formula, case, method, remark, result
"Si(111), with one Cl on each top Si atom", "recoil ejection of SiCl from the surface, kick 50° from the outward normal at a random open azimuth to the group SiCl as a whole, which has 3 Si-Si bonds to the surface and whose Si lies 2.06 Å below the highest atom, 1.15 nm² cell at 0 K, one trajectory after a recoil of 8.811 eV", r²SCAN molecular dynamics, -, sum of the sphere-projected local magnetic moments on the SiCl at 17.11 fs 0.00 μB; sum of the sphere-projected local magnetic moments on the SiCl at 34.51 fs 0.00 μB; sum of the sphere-projected local magnetic moments on the SiCl at 60.19 fs 0.00 μB; sum of the sphere-projected local magnetic moments on the SiCl at 85.96 fs 0.00 μB; sum of the sphere-projected local magnetic moments on the SiCl at 114.43 fs 0.00 μB; sum of the sphere-projected local magnetic moments on the SiCl at 142.21 fs 0.00 μB
SiO2 on Si0.75Ge0.25(001) strained to Si, O atom (bonded to 2 Si at 1.59 to 1.74 Å with an angle of 125°; 3.4 Å from the defect's centre; 1.4 Å into the amorphous SiO2 from the interface) at an O vacancy with added F (charge -1; 3.8 Å into the amorphous SiO2 from the interface) in a stack, r²SCAN ΔSCF on HSE06 geometries, atoms' shifts narrowly missed their lab check; one small model of the interface; the alloy is an ordered stand-in, O 1s core-level shift relative to the same atom in the defect-free structure -1.22 eV
solid Ir(hfac)3, "molecular solid in P21/c, primitive cell of 4 formula units, assumed to pack like the corresponding chromium compound", r²SCAN+rVV10//rev-vdW-DF2, the same calculation in rev-vdW-DF2 missed its lab check on differences between like compounds, "E_sub (no ZPE or thermal corrections) 155.6 kJ/mol; sublimation enthalpy at 298 K, estimated as the static lattice energy magnitude minus 2RT 150.6 kJ/mol"
unsupported 8-cation-layer Hf₀.₅Zr₀.₅O₂ (112) slab cleaved from the tetragonal P42/nmc phase, "indexed with a = 3.6 Å, b = 3.6 Å, c = 5.2 Å, alternating Hf/Zr layers, coverage of 3 NH₃ per 37 Å² surface cell on each side", r²SCAN+rVV10, not checked against measurements; it may have no barrier to the lower form; some molecules are loosely bound and turn easily; sensitive to the arrangement of H; only metastable; the k-mesh can miss a band edge, depth of the bulk conduction band minimum below the mean vacuum level of the two faces 0.35 eV